{"compound": "O vacancy near the interface of amorphous HfO2 on single-layer MoS2", "system": "d = 6.1 Å from interface 2 into a-HfO2, local coordination 3 × Hf", "method": "HSE06+D3(BJ)", "remark": "one site in one model; this method missed its lab check", "isotropic HFCC (177Hf) of the atom with the largest spin population, charge state +1 [MHz]": 659.5}